PBEsol predicts that Nb2Ru3Co (R-3m) (on the lattice of Nb2Fe3Co) has a computed band gap of 0.00 eV.
PBEsol predicts that Ga3In3NP4As (P1, No. 1) (ε_biax = +0.75% in the (010) plane) has a computed band gap of 0.20 eV.
PBEsol predicts that Cu4Co3Hf3 (P3m1, No. 156) (in the Ti3Co3Cu4 lattice) has a computed band gap of 0.00 eV.
r2SCAN gives PbWO4 (P213, No. 198) a computed band gap of 4.86 eV. Measurements on PbWO4 (scheelite, I41/a) find a band gap of 3.9 eV.
SCAN0 predicts that H2CdF4 (C2/m, No. 12) (in the H2HgF4 lattice) has a computed band gap of 7.34 eV.
r2SCAN gives Pd2Al (P63/mmc) a computed band gap of 0.00 eV.
GLLB-SC predicts that orthorhombic perovskite barium titanate (under +1.8% shear between [001] and [010]) has a computed band gap of 4.35 eV. When BaTiO3 (perovskite) is measured, the band gap is 3.2 eV (approximate, undoped).
HSEsol predicts that BaRh3Cu2 (P6/mmm) has a computed band gap of 0.00 eV.
HSE06 gives Cu2InFrS2 (C2/m, No. 12) a computed band gap of 0.79 eV.
PBEsol predicts that Nb3WFe2 (P4/mmm) (spins ferromagnetic) has a computed band gap of 0.00 eV.
HSE06 gives BiSnAg (F-43m, No. 216) a computed band gap of 0.00 eV.
OFR2 predicts that C6H12AgN2O8 (P-1, No. 2) has a computed band gap of 0.00 eV.
HSE06@PBE predicts that α-beryllium iodide (Ibam, No. 72) has a computed band gap of 4.81 eV.
rev-vdW-DF2 predicts that gold(III) chloride (AuCl3) (P21/c, No. 14) (ε_biax = +1.5% in the (001) plane) has a computed band gap of 1.06 eV.
HSE06 gives Ta3TiC4 (Pm-3m) a computed band gap of 0.00 eV.
r2SCAN predicts that SrBaPCl (R3m, No. 160) has a computed band gap of 1.63 eV.
PBEsol gives Lu2ZrTaN4 (P2/m) a computed band gap of 0.00 eV.
LDA gives FeMn2As (F-43m, No. 216) (ε_biax = +3% in the (110) plane) a computed band gap of 0.00 eV.
revTPSS gives Mg3AsCl3 (Pm, No. 6) a computed band gap of 1.83 eV.
LDA (VWN) predicts that scandium disilicide (ScSi2) (P6/mmm, No. 191) has a computed band gap of 0.00 eV.
HSE06 gives ZnCd2S2Te (P3m1, No. 156) (ε = +1.5% along [1-100], all other strain components zero) a computed band gap of 0.53 eV.
r²SCAN+SOC predicts that Zn4Lu3Si2 (P-62m, No. 189) has a computed band gap of 0.00 eV.
GW (G0W0@PBE) gives AuLiH2S2 (Pm, No. 6) a computed band gap of 1.64 eV.
HSE06 gives In3Y2LaSe6 (C2/m, No. 12) (ordered C2/m structure with 67% unlike-atom pairs) a computed band gap of 1.46 eV.